First-principles data

Compound, System, Theory, Remark, Activation energy of the vacancy hop relative to that of Ta itself (difference in barriers minus vacancy binding) [eV]
Bi substituting for Ta in amorphous Ta4N, site average, PBEsol on r2SCAN geometries, not checked against measurements; a learned potential made the glass; other atoms move most in some hops; some hops differ from the host atom's; only 2 sites gave a value; sites were chosen for an easy hop of the host's atom, -0.55
Hf substituting for Ta in amorphous Ir45Ta55, site average, PBEsol on r2SCAN geometries, the same calculation in r2SCAN missed its lab check; a learned potential made the glass; only 1 site gave a value; sites were chosen for an easy hop of the host's atom, -1.26
Ga substituting for Ta in amorphous TaB2, site average, RPBE on r2SCAN geometries, not checked against measurements; a learned potential made the glass; only 1 site gave a value; sites were chosen for an easy hop of the host's atom, -2.00